When adsorbed H* on the (110) facet of W (Im-3m, #229) (unreconstructed vicinal (5 4 -1), [1-11] step edges, 11.6 Å wide terraces, linear coverage of one H per 8.2 Å of step, step site with 2 foot W and 1 terrace W neighbours) is calculated with PBEsol (remark: not checked against measurements; on a coarse k-mesh; may be a saddle), the relative energy (lowest-energy step site set to zero) is 0.40 eV.